Simulation summary

Crystal & Space group & Case & Functional & Remark & Result \\
\hline
the reaction AlH(CH3)2* → Al(CH3)2* + H* on Al/Sc-terminated Al3Sc(111) precovered with 5.2 I per nm² & - & 1.16 nm² cell & RPBE//rev-vdW-DF2 & an adsorbed state may be short-lived & activation energy from the adsorbed reactant 0.13 eV \\
surface-hydroxylated m-HfO2(-111) (2.3 OH_t and 2.3 OH_br per nm²) & - & surface O atom (bonded to H and Hf, and to Ga of the adsorbate; donating an H bond to O; level with the adsorbate-free surface's top heavy atom) beside intact adsorbed GaCl3, adsorbate coverage of 0.76 per nm² & r²SCAN on r²SCAN+rVV10 geometries & - & ground-state Bader charge of O -1.33 e; final-state Bader charge of O, including the core-hole charge -0.86 e \\
α-Al2O3 & R-3c & Ge on Al's site next to a vacancy of O, net spin 1 μB at charge -2 and 0 μB at charge -3 & DD-r²SCAN & the same atoms are lower as another defect; a lower electronic state was found; such values missed their lab check & vertical luminescence energy for conduction-band electron capture, initial defect charge -2 0.47 eV; vertical excitation energy from the defect level to the CBM, initial charge state -3 3.31 eV; vertical optical emission energy, defect to valence band, charge -3 before capture 6.84 eV; vertical optical transition energy for hole ionization at q = -2 9.68 eV \\
the reaction SiH3N(CH3)2* → SiH2N(CH3)2* + H* on Si-terminated IrSi(011) (axes b < a < c) precovered with 19.1 Ir per nm² & - & 1.57 nm² cell & optB88-vdW//rev-vdW-DF2 & the same calculation in rev-vdW-DF2 missed its lab check on clean surfaces' barriers; the saddle is mainly another motion than the bond's breaking; the clean surface's value is doubtful & transition-state energy relative to that on the clean surface, both referenced to the gas phase -0.17 eV \\
Si in place of Hf at the 180° domain wall on (010) in polar orthorhombic (Pca21) Hf0.5Zr0.5O2 & - & with the tetragonal pattern kept and the polar layers in register, cations ordered in planes that alternate along c, at -1% biaxial strain across the polar axis, charge 0, defect at (0, 0, 0) of the non-polar parent's cell, one defect per 53 Å² of wall & LDA on r²SCAN+rVV10 geometries & not checked against measurements & magnitude of the defect energy difference between the two domains 0.001 eV \\
amorphous In-Ga-Zn-O (In:Ga:Zn = 1:1:2) & - & O atom (bonded to 4 Zn; 3.11 Å from the defect) at an O vacancy (charge +2; the missing O was bonded to 1 Ga and 3 Zn; nearest metals Zn at 1.7 Å, Zn at 2.4 Å, Ga at 2.4 Å, Zn at 3.0 Å and Ga at 3.3 Å) & DFT (r2SCAN) & not checked against measurements; a learned potential made the glass; includes a lasting rearrangement of the glass; without the cell's charged background, about 0.2 eV higher per unit of positive charge; with the core hole its sign may differ & O 1s binding energy shift in the initial-state approximation, relative to the O mean in the pristine film 0.37 eV; initial-state chemical shift of the O 1s XPS binding energy from the same atom's defect-free value 0.11 eV \\
Al2SbAs & P-4m2 & Ir on Al's site, an ordered alloy & r²SCAN+rVV10 & - & Ir–As nearest-neighbour bond length for charge -1 2.43 Å; off-centre displacement of the Ir atom at charge -1 0.26 Å \\
non-centrosymmetric orthorhombic Pca21 HfO2 co-substituted with N on 1.56% of the anion positions and F on 1.56% of the anion positions & - & unclamped Hf32O62NF supercell, homogeneous polarization inversion that interconverts the polar and nonpolar layers & DFT (PBEsol) & not checked against measurements; another path to the same state is lower & ferroelectric switching barrier 99.9 meV per formula unit \\